Computed values

| Crystal | System | Method | Remark | Result |
|---|---|---|---|---|
| an interstitial O2 molecule in amorphous In-Zn oxide (In:Zn = 2:1) | charge -1, as a superoxide ion, with O bonded to Zn at 1.97 Å, Zn at 2.02 Å, and O bonded to In at 2.25 Å, In at 2.42 Å | r2SCAN meta-GGA | a learned potential made the glass | length of the O-O bond 1.355 Å; highest harmonic wavenumber of the defect with the host atoms frozen 1003 cm⁻¹; average Bader effective charge of the O in question -0.48 e |
| interstitial O2 in a-InGaZnO with In:Ga:Zn = 5:1:6 | charge -2, as a peroxide ion, with O bonded to Zn at 2.10 Å, Zn at 2.10 Å, In at 2.20 Å, and O bonded to Zn at 2.09 Å, In at 2.31 Å | r2SCAN meta-GGA | a learned potential made the glass | length of the O-O bond 1.479 Å; highest harmonic wavenumber of the defect with the host atoms frozen 865 cm⁻¹; average Bader effective charge of the O in question -0.72 e |
| molecular O2 interstitial defect in amorphous GaZnO (Ga/Zn = 1/5) | charge -2, as a peroxide ion, with O bonded to Ga at 2.09 Å, Zn at 2.13 Å, Zn at 2.18 Å, and O bonded to Zn at 1.97 Å, Zn at 2.09 Å | r2SCAN meta-GGA | a learned potential made the glass | length of the O-O bond 1.497 Å; highest harmonic wavenumber of the defect with the host atoms frozen 804 cm⁻¹; average Bader effective charge of the O in question -0.72 e |
| O2 interstitial in melt-quenched amorphous InGaZnO4 (quench rate: 270 K/ps) | charge -2, as a peroxide ion, with O bonded to Zn at 2.06 Å, In at 2.17 Å, Zn at 2.45 Å, and O bonded to Zn at 1.99 Å, Ga at 2.06 Å | r2SCAN meta-GGA | a learned potential made the glass | length of the O-O bond 1.514 Å; highest harmonic wavenumber of the defect with the host atoms frozen 822 cm⁻¹; average Bader effective charge of the O in question -0.71 e |
| interstitial O2 in a-InGaZnO with In:Ga:Zn = 1:4:1 | charge -2, as a peroxide ion, with O bonded to Zn at 2.07 Å, Ga at 2.16 Å, and O bonded to Zn at 2.04 Å, Zn at 2.19 Å, In at 2.35 Å | r2SCAN meta-GGA | a learned potential made the glass | length of the O-O bond 1.492 Å; highest harmonic wavenumber of the defect with the host atoms frozen 832 cm⁻¹; average Bader effective charge of the O in question -0.71 e |
| O_i defect in amorphous In-Zn oxide, cation ratio In:Zn = 1:2 | charge 0, as a peroxide ion, with O bonded to Zn at 2.04 Å, Zn at 2.05 Å, Zn at 2.11 Å, and O bonded to Zn at 2.01 Å, Zn at 2.02 Å | r2SCAN meta-GGA | a learned potential made the glass | length of the O-O bond 1.494 Å; highest harmonic wavenumber of the defect with the host atoms frozen 858 cm⁻¹; average Bader effective charge of the O in question -0.70 e |
| peroxide O-O bond arising from self-trapping of holes (net charge +2) in amorphous In-Ga-Zn-O with [In]:[Ga]:[Zn] = 3:1:2 | charge +2, as a peroxide ion, with O bonded to Ga at 1.89 Å, Zn at 2.24 Å, and O bonded to Zn at 2.05 Å, Zn at 2.14 Å, In at 2.32 Å | r2SCAN meta-GGA | a learned potential made the glass; the holes would rather be in the valence band | length of the O-O bond 1.500 Å; highest harmonic wavenumber of the defect with the host atoms frozen 817 cm⁻¹; average Bader effective charge of the O in question -0.70 e |
| gaseous O3⁻ | doublet, anion of: ozone | ωB97X-D3(BJ) | - | r(O–O) 1.330 Å; O-O-O angle 115 degrees |
| interstitial O2 in a-InGaZnO with In:Ga:Zn = 1:1:2 | charge 0, O2 molecule with spin multiplicity 3, neither oxygen atom bound to a metal | r2SCAN meta-GGA | a learned potential made the glass | length of the O-O bond 1.212 Å; highest harmonic wavenumber of the defect with the host atoms frozen 1528 cm⁻¹; average Bader effective charge of the O in question -0.07 e |
| an interstitial O2 molecule in amorphous In-Ga oxide (In:Ga = 3:1) | charge -2, as a peroxide ion, with O bonded to Ga at 2.03 Å, In at 2.31 Å, and O bonded to In at 2.07 Å, In at 2.40 Å, In at 2.48 Å | r2SCAN meta-GGA | a learned potential made the glass | length of the O-O bond 1.478 Å; highest harmonic wavenumber of the defect with the host atoms frozen 840 cm⁻¹; average Bader effective charge of the O in question -0.70 e |
| O interstitial in 4:1:1 (In:Ga:Zn) amorphous In-Ga-Zn oxide | charge 0, as a peroxide ion, with O bonded to In at 2.16 Å, In at 2.18 Å, and O bonded to Zn at 2.07 Å, In at 2.32 Å, In at 2.40 Å | r2SCAN meta-GGA | a learned potential made the glass | length of the O-O bond 1.507 Å; highest harmonic wavenumber of the defect with the host atoms frozen 843 cm⁻¹; average Bader effective charge of the O in question -0.73 e |
| peroxide O-O bond arising from self-trapping of holes (net charge +2) in amorphous In-Ga-Zn-O with [In]:[Ga]:[Zn] = 2:1:1 | charge +2, as a peroxide ion, with O bonded to Zn at 2.08 Å, In at 2.25 Å, and O bonded to In at 2.20 Å, In at 2.26 Å | r2SCAN meta-GGA | a learned potential made the glass; the holes would rather be in the valence band | length of the O-O bond 1.498 Å; highest harmonic wavenumber of the defect with the host atoms frozen 809 cm⁻¹; average Bader effective charge of the O in question -0.70 e |
| O_i defect in amorphous In-Zn oxide, cation ratio In:Zn = 1:3 | charge 0, as a peroxide ion, with O bonded to Zn at 1.98 Å, Zn at 2.04 Å, Zn at 2.42 Å, and O bonded to Zn at 1.98 Å, Zn at 2.04 Å | r2SCAN meta-GGA | a learned potential made the glass | length of the O-O bond 1.502 Å; highest harmonic wavenumber of the defect with the host atoms frozen 841 cm⁻¹; average Bader effective charge of the O in question -0.71 e |
| molecular O2 interstitial defect in amorphous GaZnO (Ga/Zn = 1/2) | charge 0, O2 molecule with spin multiplicity 3, neither oxygen atom bound to a metal | r2SCAN meta-GGA | a learned potential made the glass | length of the O-O bond 1.209 Å; highest harmonic wavenumber of the defect with the host atoms frozen 1572 cm⁻¹; average Bader effective charge of the O in question -0.04 e |
| O interstitial in 10:1:1 (In:Ga:Zn) amorphous In-Ga-Zn oxide | charge 0, as a peroxide ion, with O bonded to In at 2.29 Å, In at 2.37 Å, and O bonded to Zn at 2.07 Å, In at 2.18 Å, In at 2.30 Å | r2SCAN meta-GGA | a learned potential made the glass | length of the O-O bond 1.521 Å; highest harmonic wavenumber of the defect with the host atoms frozen 821 cm⁻¹; average Bader effective charge of the O in question -0.71 e |
| an interstitial O2 molecule in amorphous Ga2O3 | charge -2, as a peroxide ion, with O bonded to Ga at 1.89 Å, Ga at 2.32 Å, and O bonded to Ga at 1.95 Å, Ga at 2.11 Å | r2SCAN meta-GGA | a learned potential made the glass | length of the O-O bond 1.483 Å; highest harmonic wavenumber of the defect with the host atoms frozen 880 cm⁻¹; average Bader effective charge of the O in question -0.70 e |
| an interstitial O2 molecule in amorphous In-Ga oxide (In:Ga = 1:1) | charge -1, as a superoxide ion, with O bonded to In at 2.34 Å, and O bonded to Ga at 2.09 Å | r2SCAN meta-GGA | a learned potential made the glass | length of the O-O bond 1.315 Å; highest harmonic wavenumber of the defect with the host atoms frozen 1200 cm⁻¹; average Bader effective charge of the O in question -0.39 e |
| O interstitial in 1:3:6 (In:Ga:Zn) amorphous In-Ga-Zn oxide | charge 0, as a peroxide ion, with O bonded to Ga at 1.92 Å, Zn at 2.02 Å, and O bonded to Zn at 2.05 Å, Zn at 2.06 Å, In at 2.65 Å | r2SCAN meta-GGA | a learned potential made the glass | length of the O-O bond 1.497 Å; highest harmonic wavenumber of the defect with the host atoms frozen 838 cm⁻¹; average Bader effective charge of the O in question -0.71 e |
| self-trapped holes (a peroxide at charge +2) in amorphous In-Ga-Zn oxide (In:Ga:Zn = 3:1:1) | charge +2, as a peroxide ion, with O bonded to Zn at 2.02 Å, In at 2.24 Å, and O bonded to Zn at 2.08 Å, Zn at 2.08 Å, In at 2.18 Å | r2SCAN meta-GGA | a learned potential made the glass; the holes would rather be in the valence band | length of the O-O bond 1.489 Å; highest harmonic wavenumber of the defect with the host atoms frozen 856 cm⁻¹; average Bader effective charge of the O in question -0.70 e |
| O_i defect in amorphous In-Zn oxide, cation ratio In:Zn = 1:5 | charge 0, as a peroxide ion, with O bonded to In at 2.13 Å, In at 2.44 Å, and O bonded to Zn at 1.97 Å, Zn at 2.07 Å, In at 2.22 Å | r2SCAN meta-GGA | a learned potential made the glass | length of the O-O bond 1.506 Å; highest harmonic wavenumber of the defect with the host atoms frozen 842 cm⁻¹; average Bader effective charge of the O in question -0.71 e |
| molecular O2 interstitial defect in amorphous InZnO (In/Zn = 5/1) | charge 0, as a triplet O2 molecule, with O bonded to In at 2.37 Å, In at 2.44 Å, and O bonded to no metal | r2SCAN meta-GGA | a learned potential made the glass | length of the O-O bond 1.227 Å; highest harmonic wavenumber of the defect with the host atoms frozen 1403 cm⁻¹; average Bader effective charge of the O in question -0.11 e |
| an interstitial O2 molecule in amorphous In-Ga oxide (In:Ga = 2:1) | charge -1, as a superoxide ion, with O bonded to In at 2.23 Å, and O bonded to In at 2.25 Å | r2SCAN meta-GGA | a learned potential made the glass | length of the O-O bond 1.315 Å; highest harmonic wavenumber of the defect with the host atoms frozen 1204 cm⁻¹; average Bader effective charge of the O in question -0.38 e |
| an interstitial O2 molecule in amorphous In-Zn oxide (In:Zn = 1:1) | charge -2, as a peroxide ion, with O bonded to Zn at 2.04 Å, Zn at 2.07 Å, In at 2.21 Å, and O bonded to In at 2.31 Å | r2SCAN meta-GGA | a learned potential made the glass | length of the O-O bond 1.497 Å; highest harmonic wavenumber of the defect with the host atoms frozen 824 cm⁻¹; average Bader effective charge of the O in question -0.72 e |
| interstitial O2 in a-InGaZnO with In:Ga:Zn = 2:1:3 | charge -1, as a superoxide ion, with O bonded to Zn at 2.01 Å, and O bonded to Zn at 2.08 Å | r2SCAN meta-GGA | a learned potential made the glass; in a larger cell the conduction band may take its electrons | length of the O-O bond 1.326 Å; highest harmonic wavenumber of the defect with the host atoms frozen 1197 cm⁻¹; average Bader effective charge of the O in question -0.41 e |
| O_i defect in amorphous In-Ga oxide, cation ratio In:Ga = 1:5 | charge 0, as a peroxide ion, with O bonded to Ga at 1.91 Å, Ga at 2.04 Å, and O bonded to Ga at 2.08 Å, Ga at 2.21 Å | r2SCAN meta-GGA | a learned potential made the glass | length of the O-O bond 1.495 Å; highest harmonic wavenumber of the defect with the host atoms frozen 856 cm⁻¹; average Bader effective charge of the O in question -0.72 e |
| molecular O2 interstitial defect in amorphous GaZnO (Ga/Zn = 1/1) | charge -1, as a superoxide ion, with O bonded to Ga at 2.14 Å, Zn at 2.33 Å, and O bonded to Ga at 2.03 Å, Ga at 2.16 Å | r2SCAN meta-GGA | a learned potential made the glass | length of the O-O bond 1.320 Å; highest harmonic wavenumber of the defect with the host atoms frozen 1146 cm⁻¹; average Bader effective charge of the O in question -0.42 e |
| interstitial O2 in a-InGaZnO with In:Ga:Zn = 1:2:1 | charge -2, as a peroxide ion, with O bonded to Ga at 1.92 Å, Ga at 2.03 Å, and O bonded to Ga at 1.89 Å | r2SCAN meta-GGA | a learned potential made the glass; in a larger cell the conduction band may take its electrons | length of the O-O bond 1.465 Å; highest harmonic wavenumber of the defect with the host atoms frozen 917 cm⁻¹; average Bader effective charge of the O in question -0.70 e |
| interstitial O2 in a-InGaZnO with In:Ga:Zn = 1:3:2 | charge -1, as a superoxide ion, with O bonded to Ga at 2.17 Å, and O bonded to Zn at 2.05 Å, In at 2.51 Å | r2SCAN meta-GGA | a learned potential made the glass | length of the O-O bond 1.326 Å; highest harmonic wavenumber of the defect with the host atoms frozen 1168 cm⁻¹; average Bader effective charge of the O in question -0.40 e |
| interstitial O2 in a-InGaZnO with In:Ga:Zn = 3:2:1 | charge -1, as a superoxide ion, with O bonded to Ga at 2.12 Å, In at 2.45 Å, and O bonded to In at 2.33 Å | r2SCAN meta-GGA | a learned potential made the glass | length of the O-O bond 1.321 Å; highest harmonic wavenumber of the defect with the host atoms frozen 1186 cm⁻¹; average Bader effective charge of the O in question -0.41 e |
| self-trapped holes (a peroxide at charge +2) in amorphous In-Ga-Zn oxide (In:Ga:Zn = 2:1:2) | charge +2, as a peroxide ion, with O bonded to Zn at 1.94 Å, Zn at 2.06 Å, Zn at 2.48 Å, and O bonded to Zn at 2.02 Å, Ga at 2.17 Å, Zn at 2.25 Å, Zn at 2.48 Å | r2SCAN meta-GGA | a learned potential made the glass; the holes would rather be in the valence band | length of the O-O bond 1.519 Å; highest harmonic wavenumber of the defect with the host atoms frozen 782 cm⁻¹; average Bader effective charge of the O in question -0.72 e |
| O_i in amorphous In2O3 | charge 0, as a peroxide ion, with O bonded to In at 2.23 Å, In at 2.31 Å, In at 2.49 Å, and O bonded to In at 2.16 Å, In at 2.43 Å | r2SCAN meta-GGA | a learned potential made the glass | length of the O-O bond 1.504 Å; highest harmonic wavenumber of the defect with the host atoms frozen 825 cm⁻¹; average Bader effective charge of the O in question -0.73 e |